DFT results

According to PBEsol, Pd_i diffusion in 4H-SiC (path: the lowest for long-range travel within one plane, charge 0) (remark: not checked against measurements) has a migration barrier of 0.88 eV.

At the r²SCAN level, diffusion of the W vacancy in bulk C11b WSi2 (remark: not checked against measurements) shows a migration energy of 6.40 eV.

According to PBEsol, C_i diffusion in C54 TiSi2 (path: the lowest for long-range travel along one line) (remark: not checked against measurements) has a migration barrier of 1.02 eV.

At the HSE06 level, C migration by the vacancy mechanism in alpha-Al2O3 [R-3c] (path: the lowest for long-range travel, on O's site, paired with a vacancy of O, charge 0) (remark: not checked against measurements) shows a migration barrier of 2.95 eV.